OH adsorbed on hydroxylated monoclinic HfO2(001), with 7.6 bridging OH per nm², non-dissociative adsorption, θ = 0.95 nm⁻² by RPBE-D3//r2SCAN+rVV10 (remark: not checked against measurements) → adsorption energy (negative if bound) -1.34 eV
surface reaction RhCl(CO)2(a) → RhCl(CO)(a) + CO(a) on Si-terminated MnP-structured RhSi(011) (axes b < a < c) by optB88-vdW//rev-vdW-DF2 (remark: this method puts whole depositions too far uphill) → reaction energy at infinite separation of the adsorbed species 0.07 eV
Hf0.5Zr0.5O2 in the tetragonal P42/nmc structure with Al replacing 6.25% of the cations, charge-balanced by vacancies on 1.56% of the O sites, film constrained in plane to the (001) net of the polar phase, biaxially strained by -3%, own lowest-energy orientation, alloy modeled by one Hf15Zr15Al2O63 SQS by HSE06 on r2SCAN+rVV10 geometries (remark: not checked against measurements; the tetragonal cell is distorted, and is tetragonal only on average) → energy of the highest filled state with respect to the polar Pca2_1 film's, with the anions as the alignment reference -0.22 eV, CBM relative to the polar Pca21 film's CBM, anion-aligned 0.09 eV
Co solute at the Σ13(431)[-111] symmetric tilt grain boundary of fcc Cu, substitutional at Cu site, 3.07 solute atoms/nm² by PBEsol + Landauer transport (remark: the same calculation in r2SCAN missed its lab check on pure metals' clean boundaries; the functionals differ widely on the added resistance; what a magnetic solute adds depends strongly on the functional; may not be converged) → ΔRA relative to the clean boundary 0.303 fΩ m², specific resistance 0.444 fΩ m², mean electron reflection probability 34.0 %, G/A (Landauer) 0.7648 ×10¹⁵ S/m²